DFT results

formula  case  method  remark  bond dissociation energy at 0 K [eV]
gas-phase dissociation ZnH(NEt2) → ZnH + NEt2  -  B2GP-PLYP-D3(BJ)//ωB97X-D3(BJ)  not checked against measurements  3.11
Cl atom loss from gaseous PdCl2 to form PdCl  -  PBE0-D3(BJ)//ωB97X-D3(BJ)  not checked against measurements  2.37
the gas-phase dissociation InBr3(CO) → InBr2(CO) + Br  -  ωB97M-V//ωB97X-D3(BJ)  not checked against measurements  3.23
Cl atom loss from gaseous Si(CF3)Cl3 to form Si(CF3)Cl2  -  B2GP-PLYP-D3(BJ)//ωB97X-D3(BJ)  not checked against measurements  4.67
gas-phase dissociation SnH3Ph → SnH2Ph + H  -  PBE0-D3(BJ)//ωB97X-D3(BJ)  not checked against measurements  3.05
gas-phase dissociation SiI(NMe2)2 → Si(NMe2)2 + I  -  r2SCAN-D4//ωB97X-D3(BJ)  not checked against measurements  1.78
gas-phase dissociation RhCp(chd) → Rh(chd) + Cp  chd: 1,3-cyclohexadiene  PBE0-D3(BJ)//ωB97X-D3(BJ)  not checked against measurements  4.46
gas-phase dissociation SiMe2(SH) → SiMe2 + SH  -  r2SCAN-D4//ωB97X-D3(BJ)  not checked against measurements  3.13
gas-phase dissociation SnH3(NHtBu) → SnH2(NHtBu) + H  -  B2GP-PLYP-D3(BJ)//ωB97X-D3(BJ)  not checked against measurements  2.96
the gas-phase dissociation BH(OMe) → B(OMe) + H  -  CCSD(T)//ωB97X-D3(BJ)  not checked against measurements  2.28
Zn–SiH3O bond cleavage in gas-phase Zn(OSiH3)  -  ωB97M-V//ωB97X-D3(BJ)  not checked against measurements  1.99
the gas-phase dissociation C3F3 → CF2 + C2F  parent molecule: trifluoropropargyl radical  CCSD(T)//ωB97X-D3(BJ)  not checked against measurements  3.94